Compound, Symmetry, System, Method, Remark, ΔH relative to P63/m [meV/atom]
N4 Sn3, P6_3/m, "at 20 GPa, initial structure P63", PBE+D3(BJ), doubtful: it includes the strain energy of another functional's geometry, -107.4
Sb4 Sn3, Fd-3m, 3 GPa, PBE, doubtful: it includes the strain energy of another functional's geometry, 184.1
willemite-II Si3N4, I-43d, 15 GPa, PBEsol, -, 7.110